Simulation summary

TlLuTe2 (No. 166), Mg_Lu center, at the defect's most favorable μ limit
functional: r²SCAN+rVV10 with HSE06 band edges
remark: Its formation energy is below zero at every Fermi level, so either the crystal takes up this defect in bulk, or a competing phase that would limit it isn't listed
formation energy at the VBM for charge state 0: -0.24 eV
formation energy at the VBM for charge state -1: -0.23 eV